Calculated properties

When Fr$_2$K$_4$I$_4$BrCl (No. 8) is calculated with AM05 (remark: doubtful: it includes the strain energy of another functional's geometry), the energy of mixing from FrK2I2Br and FrK2I2Cl in the Cm structure is 0.826 meV/atom.